According to PET-OMat-S (machine-learned potential), the (100) face of tetragonal Y3Fe2B2N3 [I4/mmm] (5.1 Å film) has a surface formation energy of 2.07 J m-2.
At the DFT (PBEsol) level, the (010) face of orthorhombic CaIr2B2 [Fddd] (4.6 Å film) shows a surface formation energy of 2.01 J m-2.
According to DFT (r2SCAN), the (0001) face of β-Ge3N4 (7.7 Å film) has a surface formation energy of 2.29 J m-2.
At the DFT (PBEsol) level, the (11-20) face of trigonal SrMg5P4 [P-3m1] (6.3 Å film) shows a surface formation energy of 0.97 J m-2.
At the DFT-LDA level, the (110) face of tetragonal ordered CdS0.5Se0.5 [I41/amd] (5.9 Å film) (remark: doubtful: it includes the strain energy of another functional's geometry) shows a surface formation energy of 0.86 J m-2.
According to hybrid DFT (HSE06), the (110) face of tetragonal Mg2TiAu3 [P4/mmm] (6.7 Å film) (remark: doubtful: it includes the strain energy of another functional's geometry) has a surface formation energy of 1.05 J m-2.
According to hybrid DFT (HSE06), the (100) face of tetragonal Ta4AlSi [I422] (6.2 Å film) (remark: doubtful: it includes the strain energy of another functional's geometry) has a surface formation energy of 3.35 J m-2.
According to DFT (r2SCAN), the (10-10) face of hexagonal PbSe [P63/mmc] (7.3 Å film) has a surface formation energy of 0.27 J m-2.
At the hybrid DFT (HSE06) level, the (100) face of orthorhombic Au3Cu [Pmmn] (11.6 Å film) (remark: doubtful: it includes the strain energy of another functional's geometry) shows a surface formation energy of 0.85 J m-2.
At the DFT (r2SCAN) level, the (0001) face of rhombohedral IrPd3As8 [R-3] (10.4 Å film) shows a surface formation energy of 1.33 J m-2.
At the vdW-DF2 level, the (10-10) face of hexagonal La3Rh2PtSn3 [P-62m] (12.9 Å film) (remark: doubtful: it includes the strain energy of another functional's geometry) shows a surface formation energy of 0.81 J m-2.
According to hybrid DFT (HSE06), the (11-20) face of trigonal ordered Rb0.5K0.5AgTe [P-3m1] (11.8 Å film) has a surface formation energy of 0.30 J m-2.
At the WC level, the (0001) face of hexagonal MgPd3Au3 [P63/m] (9.3 Å film) (remark: doubtful: it includes the strain energy of another functional's geometry) shows a surface formation energy of 1.37 J m-2.
According to PBEsol+D3(BJ), the (100) face of orthorhombic Cu2GeSe3 [Cmc21] (11.7 Å film) (remark: doubtful: it includes the strain energy of another functional's geometry) has a surface formation energy of 0.59 J m-2.
According to DFT (r2SCAN), the (110) surface of Sc3Zn2Ga [P4/mmm] (9.3 Å film) has a surface formation energy of 1.42 J m-2.
According to DFT (PBEsol), the (010) face of orthorhombic Ag2PdO2 [Immm] (9.0 Å film) has a surface formation energy of 0.85 J m-2.
At the DFT (r2SCAN) level, the (11-20) face of trigonal Ca2Ni3CuSi2 [P3m1] (4.0 Å film) shows a surface formation energy of 1.44 J m-2.
According to hybrid DFT (HSE06), the (11-20) face of trigonal CsPbTlCl6 [P312] (7.2 Å film) has a surface formation energy of 0.06 J m-2.
According to HSEsol, the (110) surface of Co3Pt5 [P4/mmm] (9.5 Å film) (remark: doubtful: it includes the strain energy of another functional's geometry) has a surface formation energy of 2.23 J m-2.
According to DFT (PBEsol), the (010) face of orthorhombic ordered Pt3Ge1.5Si0.5 [Amm2] (3.5 Å film) has a surface formation energy of 1.00 J m-2.
At the DFT (r2SCAN) level, the (110) face of cubic TiAuCuIn [F-43m] (6.8 Å film) shows a surface formation energy of 1.26 J m-2.
At the DFT (PBEsol) level, the (100) face of tetragonal BaIrSnGe [P4/nmm] (10.5 Å film) shows a surface formation energy of 0.70 J m-2.
According to DFT (PBEsol), the (100) surface of CrMnAl [I4mm] (4.2 Å film) (remark: doubtful: the cell's symmetry or starting geometry may have kept it from a lower structure) has a surface formation energy of 2.95 J m-2.
According to BEEF-vdW, the (101) surface of Mg4AgGa5 [P4/mmm] (6.0 Å film) (remark: doubtful: it includes the strain energy of another functional's geometry) has a surface formation energy of 0.67 J m-2.